crystal	system	theory	remark	core-level Ir 4f7/2 binding energy (from the Fermi level, calibrated to one measured line) [eV]	core-level Ir 4f7/2 binding-energy shift (relative to the substrate's own line) [eV]
clean Ir(111) surface	surface Ir atom (bonded to 9 Ir, and to Cl of the adsorbate; level with the adsorbate-free surface's top heavy atom; one of 4 alike) beside reacted SiMeCl3 (split into CH3Cl2Si (on Ir) and Cl (on Ir)), coverage 0.98 per nm²	PBEsol ΔSCF on r2SCAN+rVV10 geometries	its lab check passed, but had no case like this; other products may be lower	60.46	-0.35